Computed values

Calculations on the fragmentation of gaseous Ni(PF3) into Ni⁻ and PF3 upon electron attachment with ωB97M-V//ωB97X-D3(BJ) (remark: not checked against measurements; unsure, as CCSD(T) disagrees; the double hybrid and the other functionals disagree) yield a thermochemical threshold energy at 0 K of 0.08 eV. Calculations on the gas-phase ion-pair formation e⁻ + SnH2(CF3) → SnH2⁺ (as loosely held pieces) + CF3⁻ + e⁻ with PBE0-D3(BJ)//ωB97X-D3(BJ) (remark: not checked against measurements) yield a thermochemical threshold energy at 0 K of 7.87 eV. Calculations on dissociative electron ionisation of an isolated NCl3 molecule into NCl2⁺, atomic chlorine and 2 outgoing electrons with CCSD(T)//ωB97X-D3(BJ) (remark: not checked against measurements) yield a thermochemical threshold energy at 0 K of 11.45 eV. Calculations on the gas-phase ion-pair formation e⁻ + ZnEt(NHMe) → ZnEt⁻ + NHMe⁺ (rearranged) + e⁻ with B2GP-PLYP-D3(BJ)//ωB97X-D3(BJ) (remark: not checked against measurements) yield a thermochemical threshold energy at 0 K of 8.40 eV. With ωB97M-V//ωB97X-D3(BJ), we obtain for the gas-phase dissociative electron attachment e⁻ + InMe(OtBu) → In(OtBu) + CH3⁻ (remark: not checked against measurements) a thermochemical threshold energy at 0 K of 0.63 eV. With PBE0-D3(BJ)//ωB97X-D3(BJ), we obtain for dissociative electron ionisation of an isolated LuF2 molecule into LuF⁺, atomic fluorine and 2 outgoing electrons (remark: not checked against measurements) a thermochemical threshold energy at 0 K of 12.84 eV. With CCSD(T)//ωB97X-D3(BJ), we obtain for the polar dissociation of an isolated AlCl2(OH) molecule to AlCl2⁺ and OH⁻ by electron impact (remark: not checked against measurements) a thermochemical threshold energy at 0 K of 11.52 eV. With r2SCAN-D4//ωB97X-D3(BJ), we obtain for the dipolar dissociation (DD) channel e⁻ + SiF2(NH2)2 → F⁻ + [SiF(NH2)2]⁺ + e⁻ (gas phase) (remark: not checked against measurements) a thermochemical threshold energy at 0 K of 10.05 eV. With B2GP-PLYP-D3(BJ)//ωB97X-D3(BJ), we obtain for the appearance of F⁺ from gaseous GeHF under electron impact (co-products: GeH + 2 e⁻) (remark: not checked against measurements) a thermochemical threshold energy at 0 K of 22.64 eV. With CCSD(T)//ωB97X-D3(BJ), we obtain for the gas-phase ion-pair formation e⁻ + GaHEt2 → GaHEt⁺ + C2H5⁻ + e⁻ (remark: not checked against measurements) a thermochemical threshold energy at 0 K of 9.62 eV. With r2SCAN-D4//ωB97X-D3(BJ), we obtain for the reaction SiF2(OH)(g) + e⁻ → SiF2(g) + OH⁻(g) (remark: not checked against measurements) a thermochemical threshold energy at 0 K of 2.02 eV. Calculations on the gas-phase ion-pair formation e⁻ + AsH2(NHMe) → AsH2⁻ + NHMe⁺ (rearranged) + e⁻ with ωB97M-V//ωB97X-D3(BJ) (remark: not checked against measurements) yield a thermochemical threshold energy at 0 K of 7.24 eV. Calculations on the gas-phase ion-pair formation e⁻ + SnMe(NH2)3 → SnMe(NH2)2⁺ + NH2⁻ + e⁻ with B2GP-PLYP-D3(BJ)//ωB97X-D3(BJ) (remark: not checked against measurements) yield a thermochemical threshold energy at 0 K of 8.76 eV. With B2GP-PLYP-D3(BJ)//ωB97X-D3(BJ), we obtain for the gas-phase dissociative electron attachment e⁻ + AlHMeCl → AlHMe⁻ + Cl (remark: not checked against measurements) a thermochemical threshold energy at 0 K of 4.35 eV. Calculations on the gas-phase dissociative ionization e⁻ + SnF4(OH2) → SnF3(OH2) + F⁺ + 2 e⁻ with PBE0-D3(BJ)//ωB97X-D3(BJ) (remark: not checked against measurements) yield a thermochemical threshold energy at 0 K of 21.97 eV. With ωB97M-V//ωB97X-D3(BJ), we obtain for the gas-phase ion-pair formation e⁻ + ZnMe2(thf) → ZnMe(thf)⁺ + CH3⁻ + e⁻ (thf: tetrahydrofuran) (remark: not checked against measurements) a thermochemical threshold energy at 0 K of 8.06 eV. With CCSD(T)//ωB97X-D3(BJ), we obtain for the gas-phase ion-pair formation e⁻ + GeH2Me2 → GeHMe2⁺ + H⁻ + e⁻ (remark: not checked against measurements) a thermochemical threshold energy at 0 K of 9.71 eV. Calculations on the H-loss channel forming SiH3CHSiH3⁻ in DEA to gaseous CH2(SiH3)2 (parent molecule: 1,3-disilapropane) with B2GP-PLYP-D3(BJ)//ωB97X-D3(BJ) (remark: not checked against measurements) yield a thermochemical threshold energy at 0 K of 2.39 eV. With r2SCAN-D4//ωB97X-D3(BJ), we obtain for the gas-phase dissociative electron attachment e⁻ + SiI(NMe2)2 → Si(NMe2)2 + I⁻ (remark: not checked against measurements) a thermochemical threshold energy at 0 K of -1.23 eV. With r2SCAN-D4//ωB97X-D3(BJ), we obtain for the gas-phase dissociative electron attachment e⁻ + HfCl4(SMe2) → HfCl3(SMe2)⁻ + Cl (remark: not checked against measurements; a ground state's spin is unsure) a thermochemical threshold energy at 0 K of 4.46 eV. With ωB97M-V//ωB97X-D3(BJ), we obtain for the gas-phase dissociative ionization e⁻ + ZrCl4(py) → ZrCl4⁺ + pyridine + 2 e⁻ (py: pyridine) (remark: not checked against measurements) a thermochemical threshold energy at 0 K of 12.28 eV. Calculations on the appearance of Cl⁺ from gaseous AlHFCl under electron impact (co-products: AlHF + 2 e⁻) with ωB97M-V//ωB97X-D3(BJ) (remark: not checked against measurements) yield a thermochemical threshold energy at 0 K of 18.14 eV. With B2GP-PLYP-D3(BJ)//ωB97X-D3(BJ), we obtain for the gas-phase ion-pair formation e⁻ + tBuF → tBu⁺ + F⁻ + e⁻ (parent molecule: tert-butyl fluoride) (remark: not checked against measurements) a thermochemical threshold energy at 0 K of 8.22 eV. Calculations on the gas-phase ion-pair formation e⁻ + SnMe3(dmp) → SnMe3⁻ + dmp⁺ (rearranged) + e⁻ (dmp: 3-dimethylaminopropyl) with ωB97M-V//ωB97X-D3(BJ) (remark: not checked against measurements) yield a thermochemical threshold energy at 0 K of 6.33 eV. Calculations on the gas-phase dissociative ionization e⁻ + Mo(allyl)(CO) → Mo(CO) + allyl⁺ + 2 e⁻ with CCSD(T)//ωB97X-D3(BJ) (remark: not checked against measurements; some of this molecule's thresholds have a large triples correction; a ground state's spin is unsure) yield a thermochemical threshold energy at 0 K of 11.22 eV. Calculations on the Cl-loss channel forming SeCl⁻ in DEA to gaseous SeCl2 with PBE0-D3(BJ)//ωB97X-D3(BJ) (remark: not checked against measurements) yield a thermochemical threshold energy at 0 K of 0.17 eV. With r2SCAN-D4//ωB97X-D3(BJ), we obtain for the gas-phase dissociative electron attachment e⁻ + CF3CH=CF2 → CF2=CH⁻ + CF3 (parent molecule: 1,1,3,3,3-pentafluoropropene) (remark: not checked against measurements) a thermochemical threshold energy at 0 K of 2.72 eV. With CCSD(T)//ωB97X-D3(BJ), we obtain for the fragmentation of gaseous Te(SiH3) into Te⁻ and SiH3 upon electron attachment (remark: not checked against measurements) a thermochemical threshold energy at 0 K of 0.70 eV. With ωB97M-V//ωB97X-D3(BJ), we obtain for the appearance of H⁺ from gaseous GeH2FCl under electron impact (co-products: GeHFCl + 2 e⁻) (remark: not checked against measurements) a thermochemical threshold energy at 0 K of 16.89 eV. Calculations on the gas-phase dissociative electron attachment e⁻ + InMe(OMe)2 → In(OMe)2 + CH3⁻ with PBE0-D3(BJ)//ωB97X-D3(BJ) (remark: not checked against measurements) yield a thermochemical threshold energy at 0 K of 2.55 eV. Calculations on the gas-phase ion-pair formation e⁻ + Ru(PhEt)(cod) → Ru(cod)⁻ + PhEt⁺ + e⁻ (PhEt: ethylbenzene, cod: 1,5-cyclooctadiene) with PBE0-D3(BJ)//ωB97X-D3(BJ) (remark: not checked against measurements) yield a thermochemical threshold energy at 0 K of 10.87 eV. With B2GP-PLYP-D3(BJ)//ωB97X-D3(BJ), we obtain for the reaction Ti(SiH3)Cl3(g) + e⁻ → TiCl3⁻(g) + SiH3⁺(g) + e⁻ (remark: not checked against measurements) a thermochemical threshold energy at 0 K of 7.87 eV.